## CaF2-type PtAl$_{2}$, Sb$_{\mathrm{Al}}$ defect, 1-in-16 replacement
MACE-MPA-0 (machine-learned potential) results
substitution energy E$_{sub}$: 1.08 eV

## rhombohedral Ga$_{7}$P$_{3}$As$_{3}$Sb (R3m), Sn$_{\mathrm{Ga}}$ defect (site 5 of 7), 1-in-21 replacement
r²SCAN+D3(BJ)-ATM+SOC results
remark: doubtful: it includes the strain energy of another functional's geometry
substitution energy E$_{sub}$: 1.67 eV

## Ni8AgCu4Sn3 (Pmmm), Ge substituting for Sn (site 1 of 2), 1 in 6
r2SCAN results
substitution energy E$_{sub}$: -0.31 eV

## Sr2Ag2SeTeF2 (P4mm), K substituting for Sr (site 1 of 2), 1 in 8
AM05 results
remark: doubtful: it includes the strain energy of another functional's geometry
substitution energy E$_{sub}$: 2.20 eV

## trigonal Ni$_{6}$Cu$_{3}$Sn$_{2}$Sb (P$\bar{3}$m1), Au$_{\mathrm{Ni}}$ defect (next to 4 Cu, 1 Sb and 3 Sn), 1-in-24 replacement
PBEsol results
substitution energy E$_{sub}$: 0.82 eV

## montroydite (HgO) (Pnma), Bi$_{\mathrm{Hg}}$ defect, 1-in-16 replacement
optB88-vdW results
remark: doubtful: it includes the strain energy of another functional's geometry
substitution energy E$_{sub}$: -0.92 eV

## wurtzstannite Cu$_{2}$HgGeS$_{4}$, In$_{\mathrm{Ge}}$ defect, 1-in-4 replacement
PET-OMAD-S (machine-learned potential) results
substitution energy E$_{sub}$: -0.12 eV

## BeCdGe2P4 (I-4), Ag substituting for Cd, 1 in 5
PBEsol results
substitution energy E$_{sub}$: 0.94 eV

## trigonal ZrTa$_{2}$SiC$_{4}$ (P3m1), Hf$_{\mathrm{Zr}}$ defect, 1-in-4 replacement
PBEsol results
substitution energy E$_{sub}$: -0.08 eV

## monoclinic CaGe$_{2}$O$_{5}$, Cr$_{\mathrm{Ge}}$ defect (6-fold site), 1-in-8 replacement
HSE06 results
substitution energy E$_{sub}$: -0.60 eV

## güggenite (MgCu$_{2}$O$_{3}$), Ta$_{\mathrm{Mg}}$ defect, 1-in-8 replacement
SevenNet-l3i5 (machine-learned potential) results
substitution energy E$_{sub}$: -1.49 eV

## Ba2PtPdGa6 (R-3m), Hg substituting for Ga, 1 in 18
vdW-DF2 results
remark: doubtful: it includes the strain energy of another functional's geometry
substitution energy E$_{sub}$: 0.49 eV

## Y2Pt (Pnma), Ag substituting for Pt, 1 in 8
MACE-MPA-0 (machine-learned potential) results
substitution energy E$_{sub}$: 2.19 eV

## Mn2IrCo2PtAl2 (P-4m2), Zn substituting for Ir, 1 in 4
PBEsol results
substitution energy E$_{sub}$: 1.31 eV

## tetragonal GeSiO$_{4}$ (I$\bar{4}$), Ga$_{\mathrm{Ge}}$ defect, 1-in-5 replacement
r2SCAN results
substitution energy E$_{sub}$: 2.39 eV

## orthorhombic SiGe (Imm2), Sn$_{\mathrm{Ge}}$ defect (next to 4 Si), 1-in-16 replacement
r2SCAN results
substitution energy E$_{sub}$: 0.51 eV

## triclinic NaLaS$_{2}$O$_{8}$ (P$\bar{1}$), Sr$_{\mathrm{La}}$ defect, 1-in-4 replacement
PBEsol results
substitution energy E$_{sub}$: 3.60 eV

## hexagonal AlB$_{2}$ (P6/mmm), Mo$_{\mathrm{Al}}$ defect, 1-in-24 replacement
HSE06 results
remark: doubtful
substitution energy E$_{sub}$: -1.15 eV

## cubic Ba$_{2}$MgRuO$_{6}$ (Fm$\bar{3}$m), Zn$_{\mathrm{Mg}}$ defect, 1-in-4 replacement
r2SCAN results
remark: not the ground state
substitution energy E$_{sub}$: 3.02 eV

## orthorhombic MgSnPAs (I2$_{1}$2$_{1}$2$_{1}$), Ca$_{\mathrm{Mg}}$ defect, 1-in-10 replacement
HSE06 results
remark: doubtful: it includes the strain energy of another functional's geometry
substitution energy E$_{sub}$: -0.30 eV

## monoclinic In$_{2}$Ga$_{5}$P$_{3}$Sb$_{4}$ (Cm), Te$_{\mathrm{P}}$ defect (next to 4 In), 1-in-9 replacement
HSE06 results
remark: doubtful
substitution energy E$_{sub}$: 0.74 eV

## tetragonal La$_{2}$PdO$_{2}$ (I4/mmm), Sr$_{\mathrm{La}}$ defect, 1-in-10 replacement
r2SCAN results
remark: doubtful: it includes the strain energy of another functional's geometry
substitution energy E$_{sub}$: 1.50 eV

## tetragonal Ti$_{2}$Te (I4/mmm), Pb$_{\mathrm{Ti}}$ defect, 1-in-18 replacement
PET-OMat-S (machine-learned potential) results
substitution energy E$_{sub}$: 1.86 eV

## A-type Y2O3 (P-3m1), W substituting for Y, 1 in 18
PBEsol results
substitution energy E$_{sub}$: 7.33 eV